Computed values

With r²SCAN, we obtain for orthorhombic MgHf3O [Cmcm, orthorhombic] a compression modulus of 118 GPa.
With r²SCAN, we obtain for hexagonal ZnWN2 [P6_3/mmc, hexagonal] a compression modulus of 289 GPa.